Calculated properties

1. Mn4Co5Ni [P4/mmm]: PET-OMat-S (machine-learned potential) formation energy from the elements 0.00 eV atom⁻¹
2. tetragonal silver indium disulfide, point defect Rh_{Ag}, site fraction 1/8: WC (remark: doubtful: the moment doesn't fit the electron count, so bands are partly filled on this k-mesh) total spin moment ms of the cell 1.259 μB, largest local spin magnetic moment μ_spin 0.793 μB
3. Ta2RuNi5 [Cmmm]: r2SCAN meta-GGA formation energy from the elements -0.32 eV atom⁻¹
4. HgSb2S2Cl2 [C2/m]: DFT (PBEsol) electron effective mass m* 0.21 m0
5. Li3TaO4 [C2/m], (010) surface, 4.6 Å film: r2SCAN+D3(BJ)-ATM valence band maximum below the vacuum level 5.99 eV
6. Nb2RhAl3 [P63/mmc]: r2SCAN meta-GGA density of electronic states g(E) within roughly 0.4 eV on either side of the Fermi level 0.554 states/eV per atom
7. PbCd3Se4 [I-42m]: DFT (PBEsol) V/N 30.7 Å3/atom
8. BaPtGe3 (100) surface [I4mm], 6.8 Å thin film: HSE06 hybrid DFT (remark: doubtful) density of electronic states g(E) within roughly 0.2 eV on either side of the Fermi level 0.347 states/eV per atom
9. RuCo2CuAl4 [R-3m], point defect V_{Al}⁰ (next to 4 Co, 3 Cu and 1 Ru), 32-atom host supercell: r2SCAN meta-GGA average outward displacement of the defect's nearest neighbors -0.049 Å, maximum host-atom displacement 0.091 Å
10. CaNi2P4 (100) surface [Fddd], 5.1 Å thin film: DFT (PBEsol) density of electronic states g(E) within roughly 0.2 eV on either side of the Fermi level 0.539 states/eV per atom
11. Ru2CoAl3 [P4/nmm], neutral Ru-on-Al antisite (8-fold site), 24-atom cell: GAM density of electronic states g(E) within roughly 0.4 eV on either side of the Fermi level 0.661 states/eV per atom, spin polarization P close to the Fermi level -3.34 %, largest local spin magnetic moment μ_spin 1.368 μB
12. Ba3SrPt [R-3m], Eu substituting for Sr, 1 in 7: r2SCAN meta-GGA density of electronic states g(E) within roughly 0.4 eV on either side of the Fermi level 0.776 states/eV per atom, spin polarization P close to the Fermi level 6.95 %, total spin moment ms of the cell 7.733 μB
13. Ba8CaSe3Te6 [P31m]: rev-vdW-DF2 (remark: doubtful: it includes the strain energy of another functional's geometry) formation energy from the elements -1.90 eV atom⁻¹
14. ordered PbS0.2Te0.8 [C2/m]: DFT (PBEsol) wavenumber of the lowest-lying optical phonon at the Brillouin zone centre (negative if imaginary) 32.60 cm⁻¹
15. Ba2WO5 [Pnma], point defect Sn_{W}, site fraction 1/4: r2SCAN+D3(BJ) energy of substitution 7.24 eV
16. full-Heusler MnCo2Ge, point defect As_{Co}, site fraction 1/16: PBEsol+DMFT largest paramagnetic-state d-shell local moment at long times 3.411 μB, largest instantaneous d-shell moment m_inst 3.590 μB
17. MnFeAl [P4/nmm]: r2SCAN meta-GGA (remark: doubtful) wavenumber of the lowest-lying optical phonon at the Brillouin zone centre (negative if imaginary) 143.1 cm⁻¹
18. MgRh2Si [Cmcm]: TM density of electronic states g(E) within roughly 0.4 eV on either side of the Fermi level 0.520 states/eV per atom
19. YCu2Ga2 [I4/mmm], point defect V_{Y}⁰, 25-atom host supercell: r2SCAN meta-GGA density of electronic states g(E) within roughly 0.4 eV on either side of the Fermi level 0.459 states/eV per atom
20. BaCaZn (110) surface [P4/nmm], 10.9 Å thin film: HSEsol calculated Eg 0.00 eV
21. InSiTe3, point defect V_{Te}⁰ in a sheet, 30-atom host supercell: vdW-DF3-opt2 (remark: doubtful) conduction band minimum below the vacuum level 4.64 eV
22. SrCrMn2F8 (100) surface [Cmmm], 3.5 Å thin film: HSEsol (remark: not the ground state) net magnetic moment μ 1.17 μB per atom
23. Te6As3P5 [Pm]: DFT-LDA (remark: doubtful: it includes the strain energy of another functional's geometry) formation energy from the elements 0.12 eV atom⁻¹
24. Nb8Rh [I4/mmm]: TM (remark: doubtful: it includes the strain energy of another functional's geometry) formation energy from the elements -0.14 eV atom⁻¹
25. dilithium oxide (Li2O) [Fm-3m], (311)-oriented surface, 13.8 Å thin film: r2SCAN+D3(BJ)-ATM surface energy γ 1.93 J m⁻²
26. RuPS (100) surface [P21/c], 5.3 Å thin film: r2SCAN meta-GGA valence band maximum below the vacuum level 4.99 eV
27. Zr3C2O [C2/m], (010) surface, 14.7 Å film: DFT (PBEsol) calculated Eg 0.00 eV
28. TiWCu, (100)-oriented film, around 8 Å in thickness, indices relative to the ordered structure's axes: N12 density of electronic states g(E) within roughly 0.2 eV on either side of the Fermi level 0.973 states/eV per atom
29. Ti3AuH3 [Pm-3n], point defect W_{Ti}, site fraction 1/12: r2SCAN meta-GGA density of electronic states g(E) within roughly 0.4 eV on either side of the Fermi level 0.516 states/eV per atom
30. LaRhGe (11-20) surface [P63/mmc], 4.2 Å thin film: r2SCAN+SOC (remark: doubtful: it includes the strain energy of another functional's geometry) surface energy γ 1.20 J m⁻²
31. SrRuPb2O6 [P21/c], (001) surface, 12.4 Å film: HSE06 hybrid DFT (remark: doubtful: it includes the strain energy of another functional's geometry) surface energy γ 0.50 J m⁻²
32. CsCl-type VRu, point defect W_{V}, site fraction 1/16: DFT (PBEsol) energy of substitution 1.04 eV